DFT results

cubic Fe2WAl (space group Fm-3m) / r2SCAN / Fermi-level density of states 0.36 per eV per atom
orthorhombic Nb14WAu (space group Cmmm) / r2SCAN / average Bader charge of Nb 0.17 e / average Bader charge of W -0.83 e / average Bader charge of Au -1.57 e